Calculated properties

Calculations on the reaction B(C2H5)2* → BH(C2H5)* + C2H4(g) (β-hydride elimination; the group's β H atom goes to the B atom that bore the alkyl) at the two atoms of one dimer (Ge-B(C2H5)2 and Ge-H) on otherwise H-covered Ge(001)-2×1 (2.56 nm² cell) with r2SCAN+rVV10 (remark: not checked against measurements; a lower path may exist; no saddle was found) yield a forward reaction barrier, Ea,fwd of 1.72 eV.
With RPBE//r2SCAN+rVV10, we obtain for the reaction Si4H10(g) → Si2H5* + Si2H5* (dissociative adsorption; Si2H5 goes to the Si rest atom and Si2H5 to the Si adatom) at an adatom and the nearest rest atom (bare Si and bare Si) on clean adatom-covered Si(111)-(2×2) surface (1.54 nm² cell) (remark: r2SCAN+rVV10 missed its lab check on barriers) a ΔE‡ (from the adsorbed state) of 0.44 eV, a transition state energy with respect to the isolated reactants of 0.77 eV, an activation energy of the reverse reaction of 2.14 eV and an overall energy barrier (largest rise from any state to a later one) of 0.77 eV.
With ωB97M-V//r2SCAN+rVV10, we obtain for the reaction O-VOCl2* + NH3 → O-VOCl(NH2)* + HCl (co-reactant's ligand exchange; following O-H* + VOCl3 → O-VOCl2* + HCl; the grafted V is bonded to one O of the surface) on silanol-terminated SiO₂(101) in the α-cristobalite structure, αOH = 4.9 OH/nm² (single silanols only) (1.63 nm² cell) (remark: r2SCAN+rVV10 missed its lab check on barriers) a ΔE‡ (from the adsorbed state) of 1.28 eV, a transition state energy with respect to the isolated reactants of 0.42 eV, a reverse activation energy from the adsorbed products of 0.39 eV and a max(Ej − Ei) over all states i and later states j of the reaction path, including the desorbed state of 1.32 eV.
Calculations on the reaction CH3(g) + H* → CH4(g) (abstraction by a radical) at a surface C atom on H-covered diamond (110) surface (1.07 nm² cell) with ωB97M-V//r2SCAN+rVV10 with a CCSD(T) cluster correction (remark: r2SCAN+rVV10 missed its lab check on barriers) yield a ΔE‡ (from the adsorbed state) of 0.57 eV, a transition state energy with respect to the isolated reactants of 0.42 eV, a reverse activation energy from the adsorbed products of 0.94 eV and a max(Ej − Ei) over all states i and later states j of the reaction path, including the desorbed state of 0.57 eV.
With r2SCAN+rVV10, we obtain for the reaction WF6 → WF5* + F* (dissociative adsorption) on bare InP(110) surface (1.47 nm² cell) (remark: this method missed its lab check on barriers) a ΔE‡ (from the adsorbed state) of 0.89 eV, a transition state energy with respect to the isolated reactants of 0.03 eV, an activation energy of the reverse reaction of 0.50 eV and an overall energy barrier (largest rise from any state to a later one) of 0.89 eV.
Calculations on the etch step (*N)2(*NH)Si(OCH3) + HF(g) → (*N)2(*NH)SiF + CH3OH(g) (HF replacing OCH3) on β-Si3N4(0001) with 6.0 NH2 and 6.0 NH per nm² (1.50 nm² cell) with RPBE//r2SCAN+rVV10 (remark: r2SCAN+rVV10 missed its lab check on barriers) yield a barrier height ΔE‡ above the adsorbed pre-reaction complex of 2.08 eV.
Calculations on the reaction O-H* + InMe3 → O-InMe2* + CH4 (first ligand exchange) on Si₀.₅Ge₀.₅(100) with OH on the Si end and H on the Ge end of every dimer, alternating sides along the dimer row (1.22 nm² cell) with RPBE//r2SCAN+rVV10 (remark: r2SCAN+rVV10 missed its lab check on barriers; one random arrangement of the alloy) yield a ΔE‡ (from the adsorbed state) of 0.72 eV, a transition state energy with respect to the isolated reactants of 0.74 eV and a reverse activation energy from the adsorbed products of 1.57 eV.
With ωB97M-V//r2SCAN+rVV10, we obtain for the reaction NH3(g) + CH3* → NH2* + CH4(g) (exchange with a surface group; the molecule's H atom bonds to the surface group's C atom, and the rest of the molecule stays on the surface) at a surface Ga atom on otherwise clean GaN(101̄0) at ε∥ = +1.5% (a neighbouring N bears H, 1.35 nm² cell) (remark: not checked against measurements) a ΔE‡ (from the adsorbed state) of 1.76 eV, a transition state energy with respect to the isolated reactants of 0.14 eV and a reverse activation energy from the adsorbed products of 0.39 eV.
With rev-vdW-DF2//r2SCAN+rVV10, we obtain for the ligand transfer F* + SiCl3(CH3) → Cl* + SiFCl2(CH3), which hands Cl to a top In atom (originally bonded to 3 O and 3 F) on fluorinated bixbyite In2O3(111), with 3.4 F per nm² (1.78 nm² cell) (remark: r2SCAN+rVV10 missed its lab check on barriers; the reagent may bind far more strongly at the surface's O) a barrier height measured from the adsorbed state of 0.86 eV and a largest cumulative energy rise from any state to a later one on the reaction and desorption pathway of 0.86 eV.
Calculations on the reaction Br* + H* → HBr(g) (recombinative desorption) at the two atoms of one dimer (Ge-Br and Sn-H) on otherwise H-covered Ge(001)-2×1 (2.56 nm² cell) with RPBE//r2SCAN+rVV10 (remark: r2SCAN+rVV10 missed its lab check on barriers; no saddle was found) yield a forward reaction barrier, Ea,fwd of 1.20 eV.
With rev-vdW-DF2//r2SCAN+rVV10, we obtain for the etch step *OH + *OH → *O + H2O(g) (H2O forming from OH and a neighbouring OH; once the site has reacted with 2 HCl) on adsorbate-free bixbyite Y₂O₃(111) (1.94 nm² cell) (remark: not checked against measurements; the initial surface may have a lower form; the saddle may be that of another motion) a kinetic barrier of 2.07 eV and a reverse activation energy relative to the adsorbed products of 0.08 eV.